Calculated properties

r²SCAN run on amorphous oxide with a metal composition of In:Ga:Zn = 2:1:1, O atom (bonded to 2 In, 1 Ga and 1 Zn; to 3 In, 1 Ga and 1 Zn without the defect; 2.70 Å from the defect) at an O vacancy holding two H (charge 0; as two H on metals; the missing O was bonded to 1 In, 2 Ga and 1 Zn; nearest metals Ga at 1.7 Å, Zn at 1.8 Å, In at 2.2 Å, Ga at 3.1 Å and In at 3.7 Å) (remark: not checked against measurements; a learned potential made the glass; with the core hole its sign may differ) finished: initial-state chemical shift of the O 1s binding energy from its mean in the defect-free film = 0.10 eV, defect-induced initial-state shift in the O 1s binding energy of the same atom = -0.53 eV
r2SCAN with half a core hole run on amorphous In-Zn oxide (In:Zn = 2:1), O atom (neighbours Zn at 1.94 Å (which has 4 O), In at 2.15 Å (6 O), Zn at 2.21 Å (5 O), In at 2.23 Å (5 O)), defect-free, quenched sample 4, 1 eV broadening, energy scale calibrated to ZnO's measured peak (remark: not checked against measurements; a learned potential made the glass) finished: O K-edge absorption cross section at the 1st of 4 peaks = 1.05 Mb, O K-edge XANES peak height (absolute cross section, 2nd of 4 peaks) = 0.70 Mb, peak absorption cross section σ_peak at the oxygen K edge (3rd peak out of 4) = 0.86 Mb, O K-edge XAS intensity at the top of peak 4 of 4 (as a cross section) = 0.65 Mb